| crystal | symmetry | system | theory | remark | result |
|---|---|---|---|---|---|
| Al<sub>7</sub>C<sub>3</sub>N<sub>3</sub> | P6<sub>3</sub>mc, hexagonal | evaluated at temperature T = 600 K | r2SCAN | - | lattice thermal conductivity 17 W/(m K); isotopically pure lattice thermal conductivity 17 W/(m K); lattice thermal conductivity in 100 nm grains 13 W/(m K); lattice thermal diffusivity 5.2 mm²/s; isochoric heat capacity 3.29 MJ/(m³ K); heat capacity weighted anharmonic linewidth percent of frequency 1.5 |
| BeSiP<sub>2</sub> | I-42d, tetragonal | CB electrons | r2SCAN + spin-orbit coupling | - | Seebeck coefficient at 900 K (doping 1e+18 per cm³) -644 μV/K; Seebeck coefficient at 900 K (doping 1e+19 per cm³) -446 μV/K; Seebeck coefficient at 900 K (doping 1e+20 per cm³) -254 μV/K; Seebeck coefficient at 900 K (doping 1e+21 per cm³) -104 μV/K |
| KCaVO4 | Cmcm | - | r2SCAN | - | rms displacement at 298 K (K, a) 0.129 Å; rms displacement at 298 K (K, b) 0.092 Å; rms displacement at 298 K (K, c) 0.126 Å; rms displacement at 298 K (Ca, a) 0.101 Å; rms displacement at 298 K (Ca, b) 0.087 Å; rms displacement at 298 K (Ca, c) 0.090 Å |
| FeSb<sub>2</sub>Se<sub>4</sub> | C2/m, monoclinic | - | r2SCAN+rVV10 | - | vibrational free energy (50 K) 21 meV/atom; vibrational free energy (100 K) 15 meV/atom; vibrational free energy (200 K) -11 meV/atom; vibrational free energy (298 K) -49 meV/atom; vibrational free energy (600 K) -209 meV/atom; vibrational free energy (1000 K) -481 meV/atom |
| Ca<sub>2</sub>InAlSe<sub>5</sub> | Cmc2<sub>1</sub>, orthorhombic | - | r2SCAN+rVV10 | - | isochoric specific heat at 298 K 0.344 J/(g K) |
| Ag2TeO5 | Cc | - | r2SCAN | - | energy above hull 41 meV/atom; cohesive energy 3.33 eV/atom; density 6.47 g/cm³; formation energy with spin-orbit coupling -0.549 eV/atom |
| SrMn2(PO4)2 | R-3 | at 300 K | r2SCAN+U | - | frequency below which heat is carried (50%) 89 cm-1; frequency below which heat is carried (90%) 451 cm-1 |
| BaCO<sub>3</sub> | R3m, rhombohedral | - | r2SCAN | - | spontaneous polarisation 22.5 μC/cm²; switching barrier upper bound 52.8 meV/atom; polar well depth upper bound 52.8 meV/atom; ideal switching field upper bound 44.5 MV/cm; non-polar reference's energy above the crystal 52.8 meV/atom |
| Nb<sub>2</sub>Rh<sub>2</sub>InSb | I-42d, tetragonal | - | r2SCAN | signs depend on the cell's orientation | piezoelectric stress coefficient (e14) 0.85 C/m²; piezoelectric stress coefficient (e36) 0.88 C/m² |
| La<sub>3</sub>SbN<sub>2</sub> | Pmmn, orthorhombic | - | HSE06 + spin-orbit coupling | - | undoped Seebeck coefficient (c, 300 K) -117 μV/K; undoped Seebeck coefficient (c, 600 K) -69 μV/K; undoped Seebeck coefficient (c, 900 K) -63 μV/K |
| weberite-type La<sub>3</sub>TaO<sub>7</sub> | Cmcm, orthorhombic | - | r2SCAN | has imaginary modes | most imaginary phonon frequency -11 cm-1; highest phonon frequency 815 cm-1 |
| YNiP | P63/mmc | - | r2SCAN | - | phonon-limited resistivity at 300 K 28 μΩ cm |
| KAuO<sub>2</sub> | Pmmm, orthorhombic | - | r2SCAN | - | highest polar longitudinal frequency 676 cm-1 |
| CaO | - | - | r2SCAN | - | band edge's slope at 300 K (conduction edge at a fixed lattice) -0.05 meV/K; band edge's zero point shift (conduction edge at a fixed lattice) -144 meV; band edge's shift at 300 K (conduction edge at a fixed lattice) -144 meV |
| ordered PbZr<sub>0.4</sub>Ti<sub>0.6</sub>O<sub>3</sub> | Pmm2, orthorhombic | - | r2SCAN | - | volume 14 Å³/atom |
| YScSi2O7 | C2 | at 600 K | r2SCAN | - | frequency below which heat is carried (50%) 79 cm-1; frequency below which heat is carried (90%) 354 cm-1 |